DFT results

1. K2PdSe2 [Immm]: r²SCAN and r²SCAN+rVV10 largest ω_LO among the polar modes 248 cm^-1